* GaBNSb (space group P3m1), (11-20) surface plane, 8.6 Å thin film: PBE+D2 N(E) within ~0.2 eV of E_F 0.087 states/eV per atom
* arsenopyrite-type RuSbS, (001) surface plane, 8.6 Å thin film: DFT (PBEsol) average nearest-neighbor distance 2.356 Å, separation of the film's two opposite outermost atomic planes 6.816 Å, closest atom–atom distance 2.241 Å
* alpha-Sn (space group Fd-3m), (111) surface, 7.5 Å film, hydrogen-capped: DFT (PBEsol) calculated direct band gap 0.283 eV [expt.: bulk Sn (α, Fd-3m): band gap = 0.0 eV (300 K)]
* beta-NiAs2, (100) surface plane, 4.7 Å thin film: r2SCAN meta-GGA (remark: doubtful: it includes the strain energy of another functional's geometry) surface energy 1.46 J m-2
* ZrTiP2Cl2 (space group Pmm2): r2SCAN meta-GGA N(E) within ~0.2 eV of E_F 0.107 states/eV per atom
* LiAgPdH2 (space group Cmcm): DFT (PBE) (remark: doubtful: it relaxed to a cell whose proportions differ from the given one's by over 8%) V/N 11.0 Å^3/atom
* TaNbP4 (space group Cm), neutral antisite Ta on the Nb sublattice (Ta_Nb), 36-atom supercell, referenced to the pure elements: DFT (PBEsol) E_f 0.07 eV
* EuB6 (space group Pm-3m), neutral B self-interstitial (B_i), 28-site supercell: DFT (PBEsol) net spin magnetic moment per cell 27.13 Bohr magnetons, maximum atom-resolved spin moment 6.539 Bohr magnetons
* 1T-PtSe2, neutral vacancy on the Pt sublattice (V_Pt), 27-atom cell, Pt-rich growth conditions: PET-OMat-S (machine-learned potential) (remark: doubtful: it includes the strain energy of another functional's geometry) E_f 2.04 eV
* IrPtGeSi (space group P2_1/m): DFT (PBEsol) closest atom–atom distance 2.374 Å
* LaRhSi3 (space group I4mm), Pd dopant on a Rh site (Pd_Rh), 11.1% Pd substitution: DFT (PBEsol) N(E) within ~0.4 eV of E_F 0.339 states/eV per atom
* WMoS2Te2 (space group P-6m2), Cr dopant on a W site (Cr_W), 1 out of 4: PW91 calculated E_LUMO − E_HOMO 0.000 eV
* SnGe2SSe2 (space group P3m1), neutral antisite Se on the S sublattice (Se_S), 24-atom supercell, referenced to the pure elements: MACE-MPA-0 (machine-learned potential) E_f -0.05 eV
* Ba2CdAs2 (space group Cmc2_1), (100) surface plane, 6.8 Å thin film: r2SCAN meta-GGA calculated band gap 0.94 eV
* 2H-SiC (space group P6_3mc), Al dopant on a Si site (Al_Si), 12.5% Al doping, -0.5% biaxial strain in the (0001) plane: DFT (PBE) (remark: doubtful) net spin magnetic moment per cell 0.256 Bohr magnetons, maximum atom-resolved spin moment 0.039 Bohr magnetons
* CoPtSi2, slab cut parallel to the (010) plane, thickness ≈ 12 Å, indices referred to the ordered cell, Ir substituted for the outermost Pt: DFT (PBEsol) average nearest-neighbor distance 2.272 Å, z_max − z_min of the atomic positions 10.59 Å, nearest-neighbor distance between a substituted site and the rest of the film 2.301 Å